With r2SCAN on r2SCAN+rVV10 geometries, we obtain for a free-standing (101) film of 6 cation layers cut from tetragonal (P42/nmc) HfO2 (indexed on a 3.6 × 3.6 × 5.2 Å cell, bare, doped with 2 Nd for Hf and 1 O vacancy per 45 Å² cell, dopants in the outermost cation layer) (remark: not checked against measurements; the doped film is only metastable) a solution energy (taking up hexagonal Nd2O3 and giving off monoclinic HfO2) of -1.092 eV per Nd and a change on doping in the vacuum-level step (face near the dopants minus far face) of -0.31 eV.